Computed values

potassium copper zirconium sulfide KCuZrS3 (space group Cmcm) by r2SCAN+rVV10 -> ΔEf -1.50 eV per atom
intermetallic CrAl3 (space group I4/mmm) by r²SCAN -> ΔEf -0.20 eV per atom; vs experiment: CrAl3 (phase not stated): formation enthalpy -12 kcal/mol, or -0.13 eV/atom (298 K)
neodymium iron silicide NdFe2Si2 (space group I4/mmm) by r²SCAN -> ΔEf -0.52 eV per atom
scandium zirconium nitride Sc2Zr3N4 (space group P-3m1) by PBEsol -> ΔEf -1.80 eV per atom